Computed values

crystal, method, remark, minimum energy thermochemically required for the reaction at 0 K [eV]
the gas-phase dissociative ionization e⁻ + Al(nPr)Cl2 → Al(nPr)Cl⁺ + Cl + 2 e⁻, r2SCAN-D4//ωB97X-D3(BJ), not checked against measurements, 11.64